Computed values

When a (010)-oriented HfSn2GeO8 surface in No. 65 (10.0 Å film) is calculated with LAK, the calculated band gap is 2.0 eV.
When Pb substituting for Sn (site 1 of 7) in Co2Sn13 in P-1 (1 in 26) is calculated with HSE06, the DOS near EF (about ±0.4 eV) is 0.328 states/eV per atom.
We ran vdW-DF-cx on Zr substituting for Ta (site 5 of 5) in Ta5C2N3 in Cm (1 in 15) (remark: doubtful: it includes the strain energy of another functional's geometry) and found that its substitution energy E_sub is 0.3 eV.
We ran PBEsol on a neutral Ge interstitial (Ge_i) in Ba2Ag4SnGe3 in No. 115 (30-atom cell, from the pure elements) (remark: doubtful) and found that its E_f is 1.3 eV.
We ran r2SCAN on Ag6ZnGa in No. 123 and found that its cell length a is 4.106 Å and its unit-cell parameter c is 7.923 Å.
When a (100)-oriented CdIn2GeAs4 surface in No. 121 (9.0 Å film) is calculated with PBEsol, the E_vac − E_VBM is 4.8 eV.
We ran HSE06 on a neutral Cu vacancy defect (v_Cu) (next to 12 Cu) in Cu7In in No. 225 (32-atom cell) and found that its DOS near EF (about ±0.4 eV) is 0.207 states/eV per atom.
When Sc4HfCu5 in P4/mmm is calculated with MS1, the calculated band gap is 0.0 eV.
We ran r2SCAN on Pd replacing Pt (Pd_Pt) in NbMo5Pt2 in No. 115 (1 in 8) and found that its substitution energy E_sub is 0.9 eV.
We ran optB88-vdW on Se substituting for As (site 1 of 2) in Ga4PAs2Sb in Pm (1 in 8) and found that its calculated E_LUMO − E_HOMO is 0.000 eV.
When Sc replacing Al (Sc_Al) in nickel aluminate in No. 141 (1 in 8) is calculated with N12, the substitution energy E_sub is -0.6 eV.
When the (10-10) surface of MgZn2O3 in P-3m1 (5.2 Å film) is calculated with HSE12s, the E_vac − E_VBM is 6.0 eV.